| Crystal | Space group | Case | Functional | Remark | Result |
|---|---|---|---|---|---|
| FeMnS2 | P-4m2 | - | rVV10 | doubtful | incompressibility 32 GPa |
| MoSi2O6 | C2/c | neutral Si_Mo center, 36-atom simulation cell, with respect to the elemental phases | LDA | doubtful: it includes the strain energy of another functional's geometry | formation enthalpy -1.6 eV |
| Sc4Ge2Sb | I-42d | - | HSE03 | - | density of states within about 0.4 eV of the Fermi energy 0.686 states/eV per atom |
| C54 TiSi2 | Fddd | In substituting for Ti, 1 in 12 | r²SCAN+SOC | doubtful: it includes the strain energy of another functional's geometry | energy of substitution 4.5 eV |